Computed values

CaMg2La (Fm-3m) by BLYP => formation enthalpy -0.14 eV per atom
Pd<sub>3</sub>Al (No. 140) by WC => formation enthalpy -0.66 eV per atom
K<sub>2</sub>PtC<sub>2</sub> (No. 164) by r²SCAN => formation enthalpy -0.23 eV per atom
ordered PbGe<sub>0.5</sub>Si<sub>3.5</sub> (No. 160) by PBEsol => formation enthalpy 0.27 eV per atom
MgSiF<sub>6</sub> (No. 225) by PBEsol+D3 => formation enthalpy -3.33 eV per atom
Co<sub>2</sub>IrSi<sub>3</sub> (No. 123) by LDA => formation enthalpy -0.49 eV per atom
BaS<sub>3</sub> (No. 41) by PET-OMat-S+D3(BJ) (machine-learned potential) => formation enthalpy -1.22 eV per atom
KTlSSe (No. 24) by MACE-MPA-0 (machine-learned potential) => formation enthalpy -0.62 eV per atom
LaGaF<sub>6</sub> (No. 148) by PBEsol => formation enthalpy -3.36 eV per atom
CdHgSeTe (No. 160) by PBEsol => formation enthalpy -0.32 eV per atom
BaMgAl<sub>3</sub> (No. 119) by r²SCAN+rVV10 => formation enthalpy -0.23 eV per atom
ZrAl<sub>2</sub>Ga (No. 139) by r²SCAN+D3(BJ)-ATM => formation enthalpy -0.54 eV per atom
CaYPS (No. 160) by r²SCAN => formation enthalpy -2.09 eV per atom
SrCa2F6 (P-31m) by PBEsol => formation enthalpy -3.87 eV per atom
HfZr<sub>2</sub>RuN<sub>4</sub> (No. 187) by r²SCAN => formation enthalpy -1.08 eV per atom
Ca<sub>4</sub>SnPbTe<sub>6</sub> (No. 12) by r²SCAN => formation enthalpy -1.39 eV per atom
CsCl-type VRu by PBEsol => formation enthalpy -0.22 eV per atom
Y<sub>2</sub>CoCuC (No. 123) by r²SCAN => formation enthalpy -0.36 eV per atom
Pb<sub>3</sub>Cd<sub>2</sub>S<sub>2</sub>Se<sub>3</sub> (No. 160) by LDA (remark: doubtful: it includes the strain energy of another functional's geometry) => formation enthalpy -0.51 eV per atom
Rb2NaCe3S6 (C2/m) by PET-OMat-S (machine-learned potential) => formation enthalpy -1.75 eV per atom
Nb<sub>6</sub>PdAu (No. 200) by r²SCAN => formation enthalpy -0.15 eV per atom
Sc<sub>5</sub>GaN<sub>6</sub> (No. 10) by LDA => formation enthalpy -2.04 eV per atom
ZnSiN<sub>2</sub> (No. 122) by RPA@r²SCAN => formation enthalpy -0.92 eV per atom
Ge2As2Te5 (P-3m1) by r²SCAN (remark: doubtful: it includes the strain energy of another functional's geometry) => formation enthalpy 0.01 eV per atom